Calculated properties

Crystal  Symmetry  System  Method  Remark  Result
Ti2CN  I41/amd  W on Ti's site, an ordered alloy  r2SCAN meta-GGA  not checked against measurements  solution energy (against bulk W and bulk Ti) 2.64 eV
interstitial Zn in a-SiCN:H with 39 at.% H  -  charge +2, Fermi level at mid-gap, mean over cells' lowest sites  r²SCAN+rVV10 on r²SCAN geometries  not checked against measurements; the glass is a bond-switching model; the glass settled further in some cells  solution energy (against bulk Zn) 3.10 eV; solution energy (against a free Zn atom) 1.42 eV
amorphous Si4O5N2  -  one N2 molecule, at one cell's lowest site, centred 2.83 Å from the nearest atom of the undisturbed glass, closest contact N to O 2.75 Å  r²SCAN+rVV10  not checked against measurements; a learned potential made the glass  solution energy (from the free gas, negative if bound) -0.10 eV; zero-point correction to the solution energy 0.04 eV
amorphous Hf₂Si₂O₅N₂ with one added Ru atom  -  charge -1, Fermi level at mid-gap, mean over cells' lowest sites  r2SCAN meta-GGA  not checked against measurements; a learned potential made the glass  solution energy (against bulk Ru) 3.37 eV; solution energy (against a free Ru atom) -2.90 eV
amorphous Nb₂O₅ with one added Al atom  -  charge +3, Fermi level at mid-gap, mean over cells' lowest sites  r²SCAN+rVV10 on r²SCAN geometries  not checked against measurements; a learned potential made the glass  solution energy (against bulk Al) -6.78 eV; solution energy (against a free Al atom) -10.52 eV
hexagonal TaN  P-6m2  Niᵢ  r2SCAN meta-GGA  not checked against measurements  solution energy (against bulk Ni) 6.62 eV
an extra Ru atom in porous organosilicate glass (SiCOH) with two methyl groups to three Si  -  charge 0, mean over cells' lowest sites  DD-PBE0 on r²SCAN geometries  not checked against measurements; the glass is a bond-switching model  solution energy (against a free Ru atom) -0.06 eV
amorphous HfO2  -  one N2 molecule, at one cell's lowest site, centred 1.96 Å from the nearest atom of the undisturbed glass, closest contact N to O 2.23 Å  PBE0-D3(BJ) on r²SCAN+rVV10 geometries  not checked against measurements; a learned potential made the glass; for the intact gas, which may also react with the glass  solution energy (from the free gas, negative if bound) 1.81 eV
amorphous GeSe₂ with one added Co atom  -  charge -1, Fermi level at mid-gap, mean over cells' lowest sites  HSE06 on r²SCAN geometries  not checked against measurements; a learned potential made the glass; an electronic state is unsure; the guest binds to a flaw of the glass in some cells; charge or spin leaves the guest in some cells; this method may prefer other sites  solution energy (against a free Co atom) -3.50 eV
cubic AlRu  Pm-3m  one B atom captured by the Al monovacancy, B next to 8 Ru and 6 Al, including the vacancy's formation, B taken from α-rhombohedral B, removed Al referred to the pure element  r2SCAN meta-GGA  not checked against measurements  solution energy (without zero-point energy) 2.23 eV
TiSi2  Fddd  O trapped at a vacancy of Ti, O next to 2 Si, including the vacancy's formation, O taken from H2O with release of H2, removed Ti referred to the pure element  RPBE on rescaled r²SCAN geometries  not checked against measurements  solution energy (without zero-point energy) 4.13 eV; solution energy (with zero-point energy from r2SCAN) 3.91 eV
amorphous carbon hydrogenated to 36 at.% H (model composition C₉₆H₅₄)  -  one He atom, at one cell's lowest site, centred 2.92 Å from the nearest atom of the undisturbed glass, closest contact He to H 2.92 Å  PBE0-D3(BJ) on r²SCAN+rVV10 geometries  not checked against measurements; the glass is a bond-switching model  solution energy (from the free gas, negative if bound) -0.05 eV
an extra In atom in organosilicate glass (SiCOH) with one methyl group to each Si  -  charge +2, Fermi level at mid-gap, mean over cells' lowest sites  PBEsol on r²SCAN geometries  not checked against measurements; the glass is a bond-switching model  solution energy (against bulk In) 4.85 eV; solution energy (against a free In atom) 2.13 eV
tin interstitial in hydrogenated silicon nitride glass (SiN:H), 20 at.% hydrogen  -  charge +2, Fermi level at mid-gap, mean over cells' lowest sites  HSE06 on r²SCAN geometries  not checked against measurements; the glass is a bond-switching model; the guest binds to a flaw of the glass in some cells  solution energy (against a free Sn atom) -0.43 eV
cubic TiC  Fm-3m  Ni_Ti, rich limits set by the pure elements or spontaneous vacancies, ignoring other compounds  RPBE on r²SCAN geometries  not checked against measurements  solution energy (Ti-rich, Ni from bulk Ni) 3.35 eV; solution energy (C-rich, Ni from bulk Ni) 2.85 eV
amorphous Ru₅₀Ta₅₀ with one added Mo atom  -  relaxed from the largest voids, mean over sites  r2SCAN meta-GGA  not checked against measurements; a learned potential made the glass  solution energy (against bulk Mo) 0.59 eV; solution energy at the easiest hop's saddle (against bulk Mo) 2.21 eV
hexagonal Zr  P6₃/mmc  Niᵢ  r2SCAN meta-GGA  not checked against measurements  solution energy (against bulk Ni) 0.75 eV
organosilicate glass (SiCOH) in porous form (methyl:Si = 2:3, cell formula Si₂₇C₁₈O₄₅H₅₄)  -  one HF molecule, at one cell's lowest site, centred 2.67 Å from the nearest atom of the undisturbed glass, closest contact H to O 1.63 Å  PBE0-D3(BJ) on r²SCAN+rVV10 geometries  not checked against measurements; the glass is a bond-switching model  solution energy (from the free gas, negative if bound) -0.50 eV
P-doped silica glass (PSG, atomic P/Si = 1/8, Si₃₂P₄O₇₄ supercell)  -  one CO2 molecule, at one cell's lowest site, centred 2.7 Å from the nearest atom of the undisturbed glass, closest contact C to O 2.86 Å  PBE0-D3(BJ) on r²SCAN+rVV10 geometries  not checked against measurements; the glass is a bond-switching model; bonds of the glass change  solution energy (from the free gas, negative if bound) -0.31 eV
amorphous TiN with one added Re atom  -  relaxed from the largest voids, mean over sites  RPBE on r²SCAN geometries  not checked against measurements; a learned potential made the glass; the glass settled further at some sites  solution energy (against bulk Re) 1.58 eV
borosilicate glass with 4 B per 15 Si and one extra Co atom  -  charge +1, Fermi level at mid-gap, mean over cells' lowest sites  PBEsol on r²SCAN geometries  not checked against measurements; the glass is a bond-switching model  solution energy (against bulk Co) 3.70 eV; solution energy (against a free Co atom) -2.12 eV
BPSG (Si₂₈B₆P₄O₇₅ model, Si:B:P = 14:3:2)  -  one Cl2 molecule, at one cell's lowest site, centred 2.73 Å from the nearest atom of the undisturbed glass, closest contact Cl to O 2.93 Å  rev-vdW-DF2 on r²SCAN+rVV10 geometries  not checked against measurements; the glass is a bond-switching model  solution energy (from the free gas, negative if bound) -0.35 eV
amorphous SiO2  -  one Ar atom, at one cell's lowest site, centred 3.38 Å from the nearest atom of the undisturbed glass, closest contact Ar to O 3.40 Å  r²SCAN on r²SCAN+rVV10 geometries  not checked against measurements; a learned potential made the glass  solution energy (from the free gas, negative if bound) -0.08 eV
hydrogenated amorphous silicon carbonitride (a-SiCN:H, 21 at.% H, Si₄₆N₃₂C₂₆H₂₈ cell)  -  one Ne atom, at one cell's lowest site, centred 2.34 Å from the nearest atom of the undisturbed glass, closest contact Ne to H 2.35 Å  rev-vdW-DF2 on r²SCAN+rVV10 geometries  not checked against measurements; the glass is a bond-switching model; bonds of the glass change; counted from a lower form of the glass  solution energy (from the free gas, negative if bound) -0.12 eV
amorphous Al₂SiO₅ with one added La atom  -  charge +3, Fermi level at mid-gap, mean over cells' lowest sites  HSE06 on r²SCAN geometries  not checked against measurements; a learned potential made the glass  solution energy (against a free La atom) -8.35 eV
SiOCN (amorphous, 11 at% H, model formula Si₄₀O₄₀N₁₈C₁₀H₁₄)  -  one H2O molecule, at one cell's lowest site, centred 1.99 Å from the nearest atom of the undisturbed glass, closest contact H to N 1.83 Å  PBE0-D3(BJ) on r²SCAN+rVV10 geometries  not checked against measurements; the glass is a bond-switching model; for the intact gas, which may also react with the glass  solution energy (from the free gas, negative if bound) -0.74 eV
amorphous Ti₃₇Al₂₇C₃₆ with one added W atom  -  relaxed from the largest voids, mean over sites  RPBE on r²SCAN geometries  not checked against measurements; a learned potential made the glass  solution energy (against bulk W) 0.82 eV
cubic HfN  Fm-3m  Wᵢ  optB86b-vdW on r²SCAN geometries  not checked against measurements  solution energy (against bulk W) 11.42 eV
vitreous GeS₂  -  one H2 molecule, at one cell's lowest site, centred 3.12 Å from the nearest atom of the undisturbed glass, closest contact H to S 2.98 Å  r²SCAN+rVV10  not checked against measurements; a learned potential made the glass  solution energy (from the free gas, negative if bound) -0.10 eV; zero-point correction to the solution energy 0.07 eV
Mo interstitial in a-SiOCN with 11% H  -  charge 0, mean over cells' lowest sites  HSE06 on r²SCAN geometries  not checked against measurements; the glass is a bond-switching model  solution energy (against a free Mo atom) -1.76 eV
hexagonal Ti  P6₃/mmc  vacancy-trapped carbon, C next to 6 Ti, including the vacancy's formation, C taken from diamond  r²SCAN+rVV10 on rescaled r²SCAN geometries  not checked against measurements; a site further from the vacancy may bind it more  solution energy (without zero-point energy) 0.51 eV
cubic Ir  Fm-3m  vacancy-trapped iodine, I next to 12 Ir, including the vacancy's formation, I taken from I2 gas  PBEsol on rescaled r²SCAN geometries  not checked against measurements  solution energy (without zero-point energy) 4.16 eV; solution energy (with zero-point energy from r2SCAN) 4.17 eV